Q: What does PBE give for Ho2Mn12GaGe11 (P6mm)?
A: The heat of formation is -0.30 eV/atom.

Task: estimate the PBE result for Ge1 O8 Si1 Sn2 (Cmm2, orthorhombic).
Answer: heat of formation -1.80 eV/atom

Q: What does PET-OMAD-S (machine-learned potential) give for Al1 Ga1 In2 Sb4 (Pmm2, orthorhombic)?
A: The heat of formation is -0.09 eV/atom.

Q: What does PBEsol give for Sb2AlP2As (P3m1)?
A: The heat of formation is 0.06 eV/atom.